Simulation summary

We ran RPBE//rev-vdW-DF2 on c-CH2CH2CH2CH2CHCH/Mo(321) (remark: the same calculation in rev-vdW-DF2 missed its lab check on binding energies) and found that its ΔG_ads (harmonic approximation, 200 °C, 10 Pa) is 0.61 eV, its ΔG_ads (harmonic approximation, 300 °C, 10 Pa) is 0.89 eV and its ΔG_ads (harmonic approximation, 400 °C, 10 Pa) is 1.16 eV. When Al(Me-amd)(CH3)2 adsorbed on Cu(111) (Me-amd: N,N'-dimethylacetamidinate) is calculated with optB88-vdW//rev-vdW-DF2 (remark: the same calculation in rev-vdW-DF2 missed its lab check on binding energies), the ΔG_ads (harmonic approximation, 200 °C, 10 Pa) is 0.56 eV, the ΔG_ads (harmonic approximation, 300 °C, 10 Pa) is 0.89 eV and the ΔG_ads (harmonic approximation, 400 °C, 10 Pa) is 1.22 eV. When RuI3* on mixed Ru/Si-terminated RuSi(110) (CsCl structure) is calculated with RPBE//rev-vdW-DF2 (remark: the same calculation in rev-vdW-DF2 missed its lab check on binding energies), the ΔG_ads (harmonic approximation, 200 °C, 10 Pa) is -1.83 eV, the ΔG_ads (harmonic approximation, 300 °C, 10 Pa) is -1.51 eV and the ΔG_ads (harmonic approximation, 400 °C, 10 Pa) is -1.20 eV. We ran rev-vdW-DF2 on c-CH2CH2CH2CH2CH2CH2/Ru(0001) (remark: this method missed its lab check on binding energies) and found that its ΔG_ads (harmonic approximation, 200 °C, 10 Pa) is 0.35 eV, its ΔG_ads (harmonic approximation, 300 °C, 10 Pa) is 0.58 eV and its ΔG_ads (harmonic approximation, 400 °C, 10 Pa) is 0.81 eV.